PdAgTl2Cl6 (space group Fm-3m), Pb substituting for Tl, 1 in 8; HSE (remark: doubtful); energy of substitution 0.1 eV
Ta2NbCN2 (space group Cm), W substituting for Ta (site 2 of 4), 1 in 12; MS-B86bl (remark: doubtful: it includes the strain energy of another functional's geometry); energy of substitution 0.6 eV